DFT results

NiSi2 (Fm-3m), +2.25% biaxial strain in the (110) plane, other dimensions held by DFT (LDA) (remark: without LO-TO splitting) -> maximum zone-center phonon frequency (no LO-TO splitting) 327 cm-1
CdPb3S3Te (#47) by hybrid DFT (HSE06) -> computed bandgap energy 0.34 eV
In3Ni2 (#71) by hybrid DFT (HSE06) (remark: without LO-TO splitting) -> maximum zone-center phonon frequency (no LO-TO splitting) 223 cm-1
BaSrCd4In2Ga2 (Amm2) by HISS -> average volume per atom 26.3 Å3/atom
AuH4WNS4 (I-4) by r2SCAN+D3(BJ) -> ΔHf -0.45 eV per atom
Au2Ge2MgSr (#164) by PBEsol+SOC -> electronic DOS in a window of about ±0.2 eV centered on the Fermi energy 0.361 states/eV per atom
HgPSb (#156) by hybrid DFT (HSE06) (remark: doubtful: it includes the strain energy of another functional's geometry) -> ΔHf 0.12 eV per atom
Ca3Rh6SrZn2 (#160) by DFT (PBEsol) -> longitudinal sound velocity vl (polycrystalline) 4.761 km s⁻¹, S-wave velocity of the polycrystalline material 2.363 km s⁻¹, θD from elastic constants 303.5 K
ordered Ge0.5Si3.5C (#160) by AM05 -> electronic DOS in a window of about ±0.2 eV centered on the Fermi energy 0.105 states/eV per atom
Br2Li4O (#139), +2.25% uniaxial strain parallel to [110] by DFT (PBEsol) (remark: without LO-TO splitting) -> maximum zone-center phonon frequency (no LO-TO splitting) 522 cm-1
AsCa4ClSSe (#119), uniaxial [100] strain of +1%, laterally clamped by B3LYP -> computed direct band gap 2.682 eV
CdSn2Br6 (C2/m) by rVV10 -> ΔHf -1.09 eV per atom
As3BiHg2Sn2 (#5) by hybrid DFT (HSE06) (remark: doubtful: it includes the strain energy of another functional's geometry) -> ΔHf -0.02 eV per atom
CsS2V (#15) by DFT (LDA) -> electronic DOS in a window of about ±0.2 eV centered on the Fermi energy 0.663 states/eV per atom, spin polarization around the Fermi energy -60.33 %, maximum local spin moment 0.465 Bohr magnetons
rock-salt InSe (#225) by DFT (LDA) -> ΔHf -0.44 eV per atom; vs measured: InSe (rhombohedral, R3m): formation enthalpy -118 kJ/mol (298 K)
Al7Co (#10) by HSEsol+SOC -> computed bandgap energy 0.00 eV
KO2SrTl (#12) by optB88-vdW (remark: doubtful: it includes the strain energy of another functional's geometry) -> E_mix (ref. SrTl2O2 and SrK2O2, both R-3m) -135.6 meV per atom
In2S (Cmcm) by DFT (r2SCAN) -> frequency of the lowest Γ-point optical mode (negative values denote imaginary frequencies) -37.63 cm-1
MoNi3 (#223) by MACE-MPA-0 (machine-learned potential) -> VRH shear modulus G 31.14 GPa, E_Hill 89.70 GPa, structural energy difference relative to the I4/mmm form 60.01 meV per atom, Hill-averaged Poisson ratio 0.440
GaMoNi (#189) by DFT (PBEsol) -> elastic stiffness constant C33 269.3 GPa, elastic stiffness constant C44 71.03 GPa, Hill-averaged Poisson ratio 0.378, longitudinal sound velocity vl (polycrystalline) 5.521 km s⁻¹, S-wave velocity of the polycrystalline material 2.444 km s⁻¹, θD from elastic constants 347.9 K
Al2CuPt2 (#156) by optB88-vdW -> average volume per atom 16.2 Å3/atom
Ag7Pt (#225) by PET-OMAD-S (machine-learned potential) -> average volume per atom 16.3 Å3/atom
Ag2BaCd4SrZn2 (#38) by SOGGA -> ΔHf -0.18 eV per atom
RuTa2Ti2 (#139), cell parameters taken from Ti2Mo2Ru by PET-OMat-S (machine-learned potential) (remark: without LO-TO splitting) -> maximum zone-center phonon frequency (no LO-TO splitting) 342 cm-1